Simulation summary

Q: What does rev-vdW-DF2//r2SCAN+rVV10 give for the etch step (*O)3SiCl + HF(g) + H2O(g) → (*O)2SiClF + *OH + H2O(g) (HF breaking the Si-O back bond, with H2O as the proton's relay) on SiO<sub>2</sub>(101) (α-cristobalite, 4.9 Cl/nm²) (periodic slab with a lateral area of 1.63 nm²) (remark: not checked against measurements)?
A: The co-adsorption energy of the two reactant molecules (negative if bound) is -0.74 eV, the reaction energy ΔE<sub>r</sub> (free reactants → free products) is 0.62 eV and the reaction energy from separated reactants to separated products at the most favorable site found is -0.29 eV.

Q: What does RPBE//r2SCAN+rVV10 give for the reaction N-GaEt2* + NH3 + NH3 → N-GaEt(NH2)* + C2H6 + NH3 (co-reactant's ligand exchange; following N-H* + GaEt3 → N-GaEt2* + C2H6; the grafted Ga is bonded to one N and one NH2 of the surface) on β-Si<sub>3</sub>N<sub>4</sub>(0001) with NH<sub>2</sub> at 6.0 × 10¹⁴ cm⁻² and NH at 6.0 × 10¹⁴ cm⁻² (periodic cell with a 1.50 nm² cross section) (remark: not checked against measurements)?
A: The co-adsorption energy of both molecules before reaction, negative if bound is -0.10 eV, the reaction energy from separated reactants to separated products at the most favorable site found is -1.01 eV and the ΔE (separated reactants → adsorbed products, before desorption) is -0.84 eV.